Computed values

| Formula | Symmetry | Theory | Log moment slope with log volume | Hydrostatic bulk modulus [GPa] |
|---|---|---|---|---|
| In1 Pt1 Ti2 | P4/mmm, #123 | r²SCAN | 0.87 | 148 |
| Fe3 Ge4 Sc2 | Fmmm, #69 | r²SCAN | 0.91 | 103 |
| tau-Co20Al3B6 | - | r²SCAN | 2.08 | 220 |
| VNiGe | Pnma | r²SCAN | 1.97 | 155 |
| Mg7 Ti1 | Fm-3m, #225 | r²SCAN | 0.38 | 44.2 |
| Ti2NiPt | P4/mmm | r²SCAN | 1.02 | 185 |
| Fe1 In8 La2 | P4/mmm, #123 | r²SCAN | 0.67 | 57.3 |
| MgIr2O6 | P42/mnm | r²SCAN | 2.64 | 224 |
| Ba8 Ge2 P1 | C2/m, #12 | r²SCAN | 0.97 | 15.4 |
| Ag2MnInS4 | I-4 | r²SCAN | 0.53 | 61.2 |
| Ag2 Cu1 F6 | P21/c, #14 | r²SCAN | -0.02 | 65.0 |
| SrLaZn2 | P4/mmm | r²SCAN | 1.21 | 36.7 |